Relaxed structures from a DFT study of PH3 adsorbed on bare TaC(100)

They can include metastable forms and reference structures, such as a clean host or a free molecule. Learned potentials proposed many of the starting structures, and made any amorphous part.

A slab (C52H3PTa52), relaxed in r2SCAN+rVV10 with the first 52 atoms held:
108
Lattice="11.3545 0 0 0 11.3545 0 0 0 24" pbc="T T F"
C 0 0 5
Ta 2.184 0.437 5
C 4.367 0.873 5
Ta 6.551 1.31 5
C 8.734 1.747 5
Ta 10.918 2.184 5
C 1.747 2.62 5
Ta 3.93 3.057 5
C 6.114 3.494 5
Ta 8.298 3.93 5
C 10.481 4.367 5
Ta 1.31 4.804 5
C 3.494 5.241 5
Ta 5.677 5.677 5
C 7.861 6.114 5
Ta 10.044 6.551 5
C 0.873 6.987 5
Ta 3.057 7.424 5
C 5.241 7.861 5
Ta 7.424 8.298 5
C 9.608 8.734 5
Ta 0.437 9.171 5
C 2.62 9.608 5
Ta 4.804 10.044 5
C 6.987 10.481 5
Ta 9.171 10.918 5
Ta 0 0 7.227
C 2.184 0.437 7.227
Ta 4.367 0.873 7.227
C 6.551 1.31 7.227
Ta 8.734 1.747 7.227
C 10.918 2.184 7.227
Ta 1.747 2.62 7.227
C 3.93 3.057 7.227
Ta 6.114 3.494 7.227
C 8.298 3.93 7.227
Ta 10.481 4.367 7.227
C 1.31 4.804 7.227
Ta 3.494 5.241 7.227
C 5.677 5.677 7.227
Ta 7.861 6.114 7.227
C 10.044 6.551 7.227
Ta 0.873 6.987 7.227
C 3.057 7.424 7.227
Ta 5.241 7.861 7.227
C 7.424 8.298 7.227
Ta 9.608 8.734 7.227
C 0.437 9.171 7.227
Ta 2.62 9.608 7.227
C 4.804 10.044 7.227
Ta 6.987 10.481 7.227
C 9.171 10.918 7.227
Ta 2.185 0.432 9.388
Ta 6.546 1.308 9.388
Ta 10.908 2.228 9.421
Ta 3.926 3.058 9.381
Ta 8.341 3.94 9.421
C 10.48 4.367 9.419
Ta 1.265 4.794 9.422
Ta 5.682 5.677 9.381
Ta 10.055 6.506 9.422
Ta 3.062 7.426 9.388
Ta 7.422 8.302 9.388
Ta 0.436 9.166 9.381
Ta 4.804 10.044 9.384
Ta 9.171 10.923 9.381
C 11.352 0.006 9.476
C 4.366 0.876 9.475
C 8.732 1.747 9.479
C 1.747 2.617 9.477
C 6.12 3.496 9.476
C 3.487 5.238 9.476
C 7.862 6.117 9.479
C 0.877 6.987 9.477
C 5.241 7.858 9.476
C 9.61 8.728 9.476
C 2.618 9.607 9.475
C 6.99 10.482 9.476
Ta 11.352 0.002 11.538
Ta 4.375 0.874 11.537
Ta 8.724 1.736 11.542
Ta 1.759 2.608 11.54
Ta 6.115 3.497 11.538
Ta 3.491 5.238 11.539
Ta 7.849 6.124 11.541
Ta 0.884 7.001 11.539
Ta 5.235 7.861 11.537
Ta 9.611 8.732 11.538
Ta 2.621 9.615 11.537
Ta 6.988 10.475 11.537
Ta 10.48 4.367 11.612
C 2.185 0.435 11.717
C 6.549 1.31 11.718
C 10.922 2.167 11.721
C 3.932 3.055 11.716
C 8.28 3.928 11.717
C 1.326 4.807 11.729
C 5.676 5.679 11.718
C 10.042 6.567 11.724
C 3.06 7.425 11.716
C 7.424 8.3 11.717
C 0.439 9.172 11.717
C 4.804 10.044 11.72
C 9.17 10.916 11.717
P 10.508 4.373 14.222
H 11.273 3.404 14.909
H 9.302 4.216 14.943
H 10.99 5.514 14.904

A slab (C52H3PTa52), relaxed in r2SCAN+rVV10 with the first 52 atoms held:
108
Lattice="11.3545 0 0 0 11.3545 0 0 0 24" pbc="T T F"
C 0 0 5
Ta 2.184 0.437 5
C 4.367 0.873 5
Ta 6.551 1.31 5
C 8.734 1.747 5
Ta 10.918 2.184 5
C 1.747 2.62 5
Ta 3.93 3.057 5
C 6.114 3.494 5
Ta 8.298 3.93 5
C 10.481 4.367 5
Ta 1.31 4.804 5
C 3.494 5.241 5
Ta 5.677 5.677 5
C 7.861 6.114 5
Ta 10.044 6.551 5
C 0.873 6.987 5
Ta 3.057 7.424 5
C 5.241 7.861 5
Ta 7.424 8.298 5
C 9.608 8.734 5
Ta 0.437 9.171 5
C 2.62 9.608 5
Ta 4.804 10.044 5
C 6.987 10.481 5
Ta 9.171 10.918 5
Ta 0 0 7.227
C 2.184 0.437 7.227
Ta 4.367 0.873 7.227
C 6.551 1.31 7.227
Ta 8.734 1.747 7.227
C 10.918 2.184 7.227
Ta 1.747 2.62 7.227
C 3.93 3.057 7.227
Ta 6.114 3.494 7.227
C 8.298 3.93 7.227
Ta 10.481 4.367 7.227
C 1.31 4.804 7.227
Ta 3.494 5.241 7.227
C 5.677 5.677 7.227
Ta 7.861 6.114 7.227
C 10.044 6.551 7.227
Ta 0.873 6.987 7.227
C 3.057 7.424 7.227
Ta 5.241 7.861 7.227
C 7.424 8.298 7.227
Ta 9.608 8.734 7.227
C 0.437 9.171 7.227
Ta 2.62 9.608 7.227
C 4.804 10.044 7.227
Ta 6.987 10.481 7.227
C 9.171 10.918 7.227
C -0.001 -0.001 9.419
Ta 2.138 0.426 9.422
Ta 6.556 1.31 9.381
Ta 10.928 2.138 9.422
Ta 3.935 3.059 9.388
Ta 8.296 3.935 9.388
Ta 1.31 4.799 9.381
Ta 5.678 5.677 9.384
Ta 10.045 6.556 9.381
Ta 3.059 7.42 9.388
Ta 7.42 8.296 9.388
Ta 0.427 9.215 9.421
Ta 4.799 10.045 9.381
Ta 9.214 10.928 9.421
C 4.361 0.871 9.476
C 8.735 1.75 9.478
C 1.75 2.62 9.477
C 6.115 3.491 9.475
C 10.483 4.361 9.476
C 3.491 5.24 9.475
C 7.864 6.115 9.476
C 0.871 6.994 9.476
C 5.24 7.863 9.476
C 9.605 8.735 9.48
C 2.62 9.605 9.479
C 6.994 10.483 9.476
Ta 4.365 0.871 11.539
Ta 8.721 1.757 11.54
Ta 1.759 2.634 11.539
Ta 6.108 3.494 11.537
Ta 10.484 4.365 11.539
Ta 3.494 5.248 11.537
Ta 7.862 6.108 11.537
Ta 0.871 6.989 11.538
Ta 5.247 7.861 11.537
Ta 9.598 8.723 11.542
Ta 2.632 9.596 11.54
Ta 6.989 10.484 11.538
Ta -0.001 -0.001 11.612
C 2.2 0.441 11.727
C 6.549 1.312 11.718
C 10.915 2.2 11.727
C 3.933 3.058 11.716
C 8.297 3.933 11.716
C 1.313 4.805 11.717
C 5.678 5.678 11.719
C 10.043 6.549 11.718
C 3.058 7.422 11.717
C 7.422 8.297 11.717
C 0.441 9.154 11.718
C 4.805 10.043 11.716
C 9.154 10.916 11.719
P 0.015 0.024 14.222
H 10.151 0.141 14.929
H 0.725 1.045 14.894
H 0.546 10.277 14.932

A slab (C52H3PTa52), relaxed in rev-vdW-DF2 with the first 52 atoms held:
108
Lattice="11.3795 0 0 0 11.3795 0 0 0 24.0528" pbc="T T F"
C 0 0 5.011
Ta 2.189 0.438 5.011
C 4.377 0.875 5.011
Ta 6.565 1.313 5.011
C 8.753 1.751 5.011
Ta 10.942 2.189 5.011
C 1.751 2.626 5.011
Ta 3.939 3.064 5.011
C 6.128 3.502 5.011
Ta 8.316 3.939 5.011
C 10.504 4.377 5.011
Ta 1.313 4.815 5.011
C 3.502 5.253 5.011
Ta 5.69 5.69 5.011
C 7.878 6.128 5.011
Ta 10.066 6.565 5.011
C 0.875 7.002 5.011
Ta 3.064 7.44 5.011
C 5.253 7.878 5.011
Ta 7.44 8.316 5.011
C 9.629 8.753 5.011
Ta 0.438 9.191 5.011
C 2.626 9.629 5.011
Ta 4.815 10.066 5.011
C 7.002 10.504 5.011
Ta 9.191 10.942 5.011
Ta 0 0 7.243
C 2.189 0.438 7.243
Ta 4.377 0.875 7.243
C 6.565 1.313 7.243
Ta 8.753 1.751 7.243
C 10.942 2.189 7.243
Ta 1.751 2.626 7.243
C 3.939 3.064 7.243
Ta 6.128 3.502 7.243
C 8.316 3.939 7.243
Ta 10.504 4.377 7.243
C 1.313 4.815 7.243
Ta 3.502 5.253 7.243
C 5.69 5.69 7.243
Ta 7.878 6.128 7.243
C 10.066 6.565 7.243
Ta 0.875 7.002 7.243
C 3.064 7.44 7.243
Ta 5.253 7.878 7.243
C 7.44 8.316 7.243
Ta 9.629 8.753 7.243
C 0.438 9.191 7.243
Ta 2.626 9.629 7.243
C 4.815 10.066 7.243
Ta 7.002 10.504 7.243
C 9.191 10.942 7.243
C 0.001 0 9.441
Ta 2.152 0.429 9.439
Ta 6.568 1.312 9.406
Ta 10.951 2.151 9.439
Ta 3.943 3.065 9.412
Ta 8.315 3.943 9.412
Ta 1.312 4.811 9.406
Ta 5.69 5.69 9.409
Ta 10.067 6.568 9.407
Ta 3.065 7.437 9.412
Ta 7.436 8.315 9.412
Ta 0.429 9.229 9.44
Ta 4.811 10.067 9.407
Ta 9.23 10.951 9.44
C 4.371 0.873 9.497
C 8.753 1.753 9.498
C 1.753 2.626 9.5
C 6.128 3.499 9.495
C 10.506 4.371 9.497
C 3.499 5.251 9.496
C 7.88 6.128 9.496
C 0.873 7.009 9.497
C 5.251 7.88 9.496
C 9.626 8.754 9.498
C 2.625 9.626 9.5
C 7.009 10.506 9.497
Ta 0.002 0 11.632
Ta 4.376 0.873 11.568
Ta 8.742 1.762 11.568
Ta 1.761 2.636 11.57
Ta 6.121 3.502 11.566
Ta 10.506 4.375 11.568
Ta 3.501 5.257 11.566
Ta 7.877 6.122 11.566
Ta 0.873 7.004 11.568
Ta 5.257 7.878 11.567
Ta 9.619 8.741 11.568
Ta 2.637 9.62 11.57
Ta 7.005 10.507 11.568
C 2.204 0.441 11.739
C 6.564 1.315 11.74
C 10.938 2.203 11.745
C 3.94 3.064 11.741
C 8.314 3.941 11.74
C 1.314 4.816 11.741
C 5.689 5.69 11.743
C 10.064 6.564 11.741
C 3.064 7.438 11.74
C 7.438 8.315 11.739
C 0.439 9.176 11.745
C 4.816 10.065 11.742
C 9.177 10.939 11.751
P 11.362 11.374 14.252
H 10.529 0.915 14.948
H 10.964 10.196 14.945
H 1.186 0.242 14.972

A slab (C52H3PTa52), relaxed in vdW-DF2 with the first 52 atoms held:
108
Lattice="11.6168 0 0 0 11.6168 0 0 0 24.5544" pbc="T T F"
C 0 0 5.115
Ta 2.235 0.447 5.115
C 4.468 0.893 5.115
Ta 6.702 1.34 5.115
C 8.936 1.787 5.115
Ta 11.17 2.235 5.115
C 1.787 2.68 5.115
Ta 4.021 3.128 5.115
C 6.255 3.575 5.115
Ta 8.49 4.021 5.115
C 10.723 4.468 5.115
Ta 1.34 4.915 5.115
C 3.575 5.362 5.115
Ta 5.808 5.808 5.115
C 8.043 6.255 5.115
Ta 10.276 6.702 5.115
C 0.893 7.148 5.115
Ta 3.128 7.596 5.115
C 5.362 8.043 5.115
Ta 7.596 8.49 5.115
C 9.83 8.936 5.115
Ta 0.447 9.383 5.115
C 2.68 9.83 5.115
Ta 4.915 10.276 5.115
C 7.148 10.723 5.115
Ta 9.383 11.17 5.115
Ta 0 0 7.394
C 2.235 0.447 7.394
Ta 4.468 0.893 7.394
C 6.702 1.34 7.394
Ta 8.936 1.787 7.394
C 11.17 2.235 7.394
Ta 1.787 2.68 7.394
C 4.021 3.128 7.394
Ta 6.255 3.575 7.394
C 8.49 4.021 7.394
Ta 10.723 4.468 7.394
C 1.34 4.915 7.394
Ta 3.575 5.362 7.394
C 5.808 5.808 7.394
Ta 8.043 6.255 7.394
C 10.276 6.702 7.394
Ta 0.893 7.148 7.394
C 3.128 7.596 7.394
Ta 5.362 8.043 7.394
C 7.596 8.49 7.394
Ta 9.83 8.936 7.394
C 0.447 9.383 7.394
Ta 2.68 9.83 7.394
C 4.915 10.276 7.394
Ta 7.148 10.723 7.394
C 9.383 11.17 7.394
Ta 2.183 0.434 9.632
Ta 6.704 1.339 9.588
Ta 11.182 2.184 9.632
Ta 4.029 3.131 9.597
Ta 8.486 4.028 9.597
Ta 1.339 4.913 9.588
Ta 5.808 5.808 9.593
Ta 10.278 6.703 9.588
Ta 3.131 7.588 9.597
Ta 7.588 8.487 9.597
Ta 0.434 9.435 9.632
Ta 4.914 10.278 9.588
Ta 9.433 11.183 9.631
C -0.001 0.001 9.652
C 4.461 0.891 9.715
C 8.934 1.792 9.719
C 1.792 2.682 9.719
C 6.256 3.571 9.716
C 10.726 4.461 9.714
C 3.572 5.361 9.716
C 8.045 6.256 9.715
C 0.891 7.156 9.715
C 5.361 8.045 9.715
C 9.825 8.934 9.717
C 2.682 9.824 9.717
C 7.156 10.726 9.714
Ta 4.465 0.888 11.814
Ta 8.919 1.803 11.817
Ta 1.802 2.699 11.816
Ta 6.244 3.573 11.815
Ta 10.729 4.465 11.814
Ta 3.574 5.372 11.815
Ta 8.043 6.243 11.815
Ta 0.888 7.152 11.814
Ta 5.374 8.042 11.815
Ta 9.812 8.918 11.814
Ta 2.7 9.813 11.814
Ta 7.151 10.729 11.814
Ta -0.001 0.001 11.889
C 2.25 0.449 11.987
C 6.701 1.342 11.986
C 11.167 2.25 11.981
C 4.023 3.128 11.983
C 8.489 4.023 11.984
C 1.343 4.916 11.987
C 5.808 5.808 11.988
C 10.274 6.701 11.985
C 3.129 7.593 11.982
C 7.594 8.488 11.983
C 0.451 9.367 11.991
C 4.916 10.274 11.985
C 9.367 11.165 11.984
P 0.003 11.599 14.602
H 11.48 1.197 15.317
H 10.632 10.852 15.29
H 1.136 11.098 15.289

A slab (C52H3PTa52), relaxed in RPBE with the first 52 atoms held:
108
Lattice="11.4601 0 0 0 11.4601 0 0 0 24.2232" pbc="T T F"
C 0 0 5.047
Ta 2.204 0.441 5.047
C 4.408 0.881 5.047
Ta 6.612 1.322 5.047
C 8.815 1.763 5.047
Ta 11.02 2.204 5.047
C 1.763 2.644 5.047
Ta 3.966 3.085 5.047
C 6.171 3.526 5.047
Ta 8.375 3.966 5.047
C 10.579 4.408 5.047
Ta 1.322 4.849 5.047
C 3.526 5.29 5.047
Ta 5.73 5.73 5.047
C 7.934 6.171 5.047
Ta 10.137 6.612 5.047
C 0.881 7.052 5.047
Ta 3.085 7.493 5.047
C 5.29 7.934 5.047
Ta 7.493 8.375 5.047
C 9.697 8.815 5.047
Ta 0.441 9.256 5.047
C 2.644 9.697 5.047
Ta 4.849 10.137 5.047
C 7.052 10.579 5.047
Ta 9.256 11.02 5.047
Ta 0 0 7.294
C 2.204 0.441 7.294
Ta 4.408 0.881 7.294
C 6.612 1.322 7.294
Ta 8.815 1.763 7.294
C 11.02 2.204 7.294
Ta 1.763 2.644 7.294
C 3.966 3.085 7.294
Ta 6.171 3.526 7.294
C 8.375 3.966 7.294
Ta 10.579 4.408 7.294
C 1.322 4.849 7.294
Ta 3.526 5.29 7.294
C 5.73 5.73 7.294
Ta 7.934 6.171 7.294
C 10.137 6.612 7.294
Ta 0.881 7.052 7.294
C 3.085 7.493 7.294
Ta 5.29 7.934 7.294
C 7.493 8.375 7.294
Ta 9.697 8.815 7.294
C 0.441 9.256 7.294
Ta 2.644 9.697 7.294
C 4.849 10.137 7.294
Ta 7.052 10.579 7.294
C 9.256 11.02 7.294
C -0.001 0 9.515
Ta 2.163 0.432 9.51
Ta 6.616 1.323 9.474
Ta 11.028 2.163 9.51
Ta 3.971 3.087 9.479
Ta 8.373 3.97 9.479
Ta 1.323 4.844 9.474
Ta 5.73 5.73 9.476
Ta 10.138 6.616 9.474
Ta 3.087 7.49 9.479
Ta 7.49 8.373 9.479
Ta 0.432 9.296 9.509
Ta 4.844 10.138 9.473
Ta 9.295 11.028 9.509
C 4.402 0.879 9.558
C 8.817 1.766 9.561
C 1.766 2.644 9.559
C 6.171 3.524 9.557
C 10.581 4.402 9.558
C 3.524 5.289 9.557
C 7.936 6.171 9.557
C 0.879 7.058 9.558
C 5.289 7.936 9.557
C 9.695 8.816 9.562
C 2.644 9.695 9.56
C 7.058 10.581 9.558
Ta 4.407 0.879 11.641
Ta 8.802 1.774 11.644
Ta 1.775 2.659 11.642
Ta 6.164 3.527 11.641
Ta 10.581 4.407 11.641
Ta 3.527 5.297 11.64
Ta 7.934 6.165 11.641
Ta 0.879 7.053 11.641
Ta 5.297 7.934 11.64
Ta 9.686 8.803 11.645
Ta 2.658 9.685 11.643
Ta 7.053 10.581 11.641
Ta 11.459 -0.001 11.725
C 2.22 0.445 11.84
C 6.61 1.324 11.833
C 11.017 2.221 11.837
C 3.969 3.087 11.831
C 8.374 3.969 11.832
C 1.325 4.85 11.832
C 5.73 5.73 11.834
C 10.136 6.61 11.833
C 3.087 7.491 11.832
C 7.491 8.374 11.833
C 0.445 9.239 11.832
C 4.85 10.136 11.831
C 9.239 11.017 11.83
P 0.011 0.012 14.396
H 0.583 1.111 15.098
H 0.683 10.44 15.113
H 10.246 11.42 15.121
